Computed values

r²SCAN+D3(BJ) run on trigonal MoNbS2Se2 (P3m1, no. 156), neutral V_Se defect (next to 3 Nb), 24-atom simulation cell, with respect to the elemental phases finished: formation energy = 2.2 eV
PBE run on rhombohedral Pb2RbCs7Cl12 (R32, no. 155) finished: volume = 40 Å³ per atom
r2SCAN run on Heusler Ga2IrLi, Sn_Ga defect, 1 out of 16 finished: lattice constant a = 6.066 Å, mean distance from the doped site to its 8 nearest neighbours = 2.691 Å, change in volume per atom = 1.828 %
RPBE run on antifluorite lithium sulfide, (110) surface, thickness t = 8.1 Å finished: electron affinity = 1.2 eV
PBE run on monoclinic Sc3Y2N5 (C2/m, no. 12), (100) surface, thickness t = 14.3 Å finished: surface energy = 2.8 J/m²
LAK run on orthorhombic Hf3SiO8 (Immm, no. 71) finished: electron effective mass = 0.90 electron masses
PBEsol run on AlPd, (001) film, approx. thickness 7 Å, Hf instead of the outermost Al finished: density of states within about 0.2 eV of the Fermi level = 0.468 states/eV per atom
LDA run on trigonal Cd2MgPAs (P3m1, no. 156), (11-20) surface, thickness t = 8.4 Å finished: ionization energy = 4.7 eV